Calculated properties

r2SCAN meta-GGA run on YScCd (I4mm) finished: E_f = -0.2 eV per atom
r2SCAN meta-GGA run on ZrPt6Si4 (P-6m2) finished: E_f = -0.8 eV per atom
DFT-LDA run on GaAl2Zn3Y3La3 (No. 44) (remark: doubtful: it includes the strain energy of another functional's geometry) finished: E_f = -0.4 eV per atom
DFT (PBEsol) run on Si3Ge5 (No. 38) finished: E_f = 0.0 eV per atom
r2SCAN+SOC run on Pt2Ta (No. 139) finished: E_f = -0.8 eV per atom
MACE-MPA-0 (machine-learned potential) run on Ba3SiSeS3O (No. 160) finished: E_f = -1.9 eV per atom
r2SCAN meta-GGA run on TiNbMn2 (P4/mmm) finished: E_f = -0.1 eV per atom
HSE06 hybrid DFT run on Ga2Al3PBi4 (No. 160) finished: E_f = -0.1 eV per atom